{"formula": "bare Ir(111)", "case": "surface Ir atom (bonded to 9 Ir, and to Cl of the adsorbate; 0.1 Å above the adsorbate-free surface's top heavy atom; one of 2 alike) beside intact adsorbed MoOCl4, coverage 0.98 per nm²", "xc": "RPBE ΔSCF on r²SCAN+rVV10 geometries", "remark": "its lab check passed, but had no case like this; partly dissociated, with a bond stretched by over 18%; at best metastable, as a reacted form is lower", "core-level Ir 4f7/2 binding energy (from the Fermi level, calibrated to one measured line) [eV]": 60.62, "core-level Ir 4f7/2 binding-energy shift (relative to the substrate's own line) [eV]": -0.19}